Computed values

r2SCAN+D3(BJ) run on orthorhombic PdAg2 (Pnma, orthorhombic), neutral silver-site vacancy (site 1 of 2), Pd-rich case, periodic cell with 36 atoms (remark: doubtful: it includes the strain energy of another functional's geometry) finished: E_f = 1.3 eV
HISS run on tetragonal Cd4SSe2Te (I-42m, tetragonal), (100)-oriented surface, 12.2 Å slab (remark: doubtful: the cell's symmetry or starting geometry may have kept it from a lower structure) finished: calculated minimum direct band gap = 1.384 eV
LDA run on NbW4 (C2/m), (110) surface, 12.7 Å film finished: calculated band gap Eg = 0.0 eV
r2SCAN+rVV10 run on tetragonal CaRuCoSi2 (I-4m2, tetragonal) finished: electronic density of states near the Fermi level (within about 0.4 eV) = 0.471 states/eV per atom
r²SCAN run on SnGeC3Si7 (Cm) (remark: doubtful: it includes the strain energy of another functional's geometry) finished: E_form = 0.3 eV/atom
rev-vdW-DF2 run on monoclinic Zr5NbC6 (C2/m, monoclinic) finished: electronic density of states near the Fermi level (within about 0.4 eV) = 0.224 states/eV per atom
HSE06 run on triclinic Ca2Zn2As3 (P-1, triclinic), neutral calcium-site vacancy (6-fold site), 28-atom simulation cell finished: calculated largest gap near EF = 0.781 eV, calculated energy separation between the highest filled and lowest empty states = 0.000 eV
HSE06 run on orthorhombic MnFe2Ga (Immm, orthorhombic), (010)-oriented surface, 10.0 Å slab finished: calculated band gap Eg = 0.0 eV
GGA-PBEsol run on Pd4Ge (Cmmm) finished: electronic density of states near the Fermi level (within about 0.4 eV) = 0.492 states/eV per atom
LDA run on monoclinic Ge8S3Se3Te2 (Cm, monoclinic), two-dimensional crystal, 1 ML (remark: doubtful) finished: E_vac − E_CBM = 3.9 eV
LDA run on stannite-type Cu2ZnGeS4, bismuth substitutional on zinc, 1 in every 4 substituted (remark: doubtful: it includes the strain energy of another functional's geometry) finished: substitution energy E_sub = 3.2 eV
HSE06 run on monoclinic Ru3PtPd2Si3 (Pm, monoclinic) finished: electronic density of states near the Fermi level (within about 0.4 eV) = 0.448 states/eV per atom